DFT results

CrCoIrPdPtZn3 (space group Pmma); DFT (r2SCAN); net moment 0.00 μB per atom